Computed values

Crystal  Symmetry  Theory  Result
orthorhombic InTe₃  Cmcm, orthorhombic  r2SCAN+rVV10  nearest neighbours (In–Te) 2.92 Å; nearest neighbours (Te–Te) 3.10 Å
MnAl6Si2  P-62m  r2SCAN  volume 15.4 Å³ per atom